compound	symmetry	method	K0 [GPa]
HoZrS2	R-3m	DFT (PBE)	115